Computed values

With PBEsol, we obtain for SnSi8C [R3m] (remark: without LO-TO splitting) a highest zone-center phonon of 719 cm-1.